Computed values

Formula, System, Functional, Remark, Fermi level position above the In0.5Ga0.5As VBM where the stable charge state changes between +1 and 0 [eV], Fermi level position above the In0.5Ga0.5As VBM where the stable charge state changes between +1 and -1 [eV], Fermi level position above the In0.5Ga0.5As VBM where the stable charge state changes between 0 and -1 [eV]
Si on Ga's site near the interface of Al2O3 on cation-terminated In0.5Ga0.5As(001), "3.7 Å into the In0.5Ga0.5As from interface 1, the upper cation-terminated (001) face of In0.5Ga0.5As against Al2O3", r2SCAN, one site in one model; one charge is only metastable; includes a wider rearrangement of the stack; the same calculation in HSE06 missed its lab check, 0.96, 0.88, 0.81